Simulation summary

compound, symmetry, system, theory, remark, result
In-Sn-Bi compound In3SnBi, C2/m, -, TASK, -, computed bandgap energy 0.00 eV
MgVO3 (magnesium vanadium oxide), Cmcm, "Zn incorporated on the vanadium sublattice (Zn(V)), 8.33% Zn-doped", DD-r2SCANH, doubtful, computed largest spacing between adjacent energy levels near the Fermi level 2.820 eV
Fe-Co-In compound Fe5Co6In, C2/m, -, DFT-PBEsol, -, average volume per atom 11.6 A^3/atom
Al2Ga3P4Sb (11-20), R3m, 7.9 Å thick layer, SCAN+rVV10, -, ionisation energy 5.32 eV
Cu-Al compound Cu5Al2, R-3m, -, EAM (force field), without LO-TO splitting, ω_max(Γ) 297 cm^-1
Sc2TiO5 (scandium titanium oxide), Cmc21, "Ca incorporated on the Sc sublattice (Ca(Sc)) (site 1 of 2), substituted fraction x = 1/12", DFT-HSE06, doubtful, computed largest spacing between adjacent energy levels near the Fermi level 2.606 eV
B11 AgTi, P4/nmm, "Sn incorporated on the Ti sublattice (Sn(Ti)), substituted fraction x = 1/16", DFT-PBEsol, -, electronic density of states near the Fermi level (within about 0.4 eV) 0.589 states/eV per atom
Cd2SnPbP4 (cadmium tin lead phosphide), I-4, -, DFT-r2SCAN, -, GH 29.05 GPa; isotropic Young's modulus in the Voigt–Reuss–Hill (VRH) scheme 75.13 GPa; energy relative to the composition-weighted average of CdSnP2 and CdPbP2 in their I-42d forms 0.752 meV per atom; Poisson's ratio (Voigt–Reuss–Hill average) 0.293; longitudinal acoustic velocity (polycrystalline average) 4.316 km/s; S-wave velocity of the polycrystalline material 2.335 km/s